double perovskite Ba$_{2}$MgTeO$_{6}$ by GGA-PBEsol (remark: doubtful) -> avg. NN distance r$_{NN}$ 2.145 Å, average distance from the Te site to its 6 nearest neighbors 1.945 Å
Zr$_{2}$ZnC in No. 194 by GGA-PBEsol -> density of electronic states g(E) within roughly 0.2 eV on either side of the Fermi level 0.784 states/eV per atom, Hill shear modulus 35.23 GPa, polycrystalline Young's modulus (Hill) 95.98 GPa, elastic stiffness constant C$_{11}$ 222.9 GPa, elastic stiffness constant C$_{12}$ 104.2 GPa, elastic stiffness constant C$_{13}$ 58.31 GPa
Zr$_{2}$ZnIn in No. 123 by GGA-PBEsol -> mean atomic volume 19.5 Å3/atom
La$_{2}$AsSe in No. 123 by MS1 -> formation enthalpy -1.91 eV per atom
cubic CaSiO$_{3}$ perovskite by r2SCAN50 -> calculated band gap 10.28 eV
Cu$_{2}$HgGeS$_{3}$Te in No. 8 by GGA-PBEsol -> Θ$_{D}$ (elastic) 247.3 K
MoRu$_{3}$Al$_{2}$ in No. 123 by r²SCAN -> formation enthalpy -0.52 eV per atom
HfRuI$_{6}$ in No. 162, +0.75% biaxial strain in the (0001) plane by HSE06+D3 -> calculated band gap 2.39 eV
ordered SrGaAlTe$_{0.5}$S$_{3.5}$ in No. 8 by GGA-PBEsol -> mean atomic volume 23.9 Å3/atom
ordered Ba$_{0.2}$Sr$_{0.6}$Ca$_{0.2}$O in No. 8 by r²SCAN (remark: doubtful) -> hole conductivity effective mass (directional harmonic mean) 1.812 m_0
VCrIr$_{3}$Ni$_{3}$ in No. 187 by r²SCAN (remark: doubtful: two programs disagree under PBEsol) -> net magnetization 0.39 μ_B/atom
ordered Mg$_{0.75}$Zn$_{0.25}$O in No. 65, at 8 GPa by GGA-PBEsol -> lowest optical phonon frequency at Γ (imaginary shown as negative) 175.0 cm-1, lattice thermal conductivity at 300 K, averaged over x, y and z 26.42 W/(m·K), κ$_{l}$,avg (300 K, no isotope scattering) 27.85 W/(m·K)